Task: estimate the r2SCAN meta-GGA result for tin at the Σ13 (431)[-111] symmetric tilt boundary of body-centered cubic Mo (Mo-site substitution at the loosest site, GB area per solute 1.01 nm²) (remark: this method missed its lab check).
Answer: E_seg relative to a substitutional site in bulk Mo (negative if bound) -0.74 eV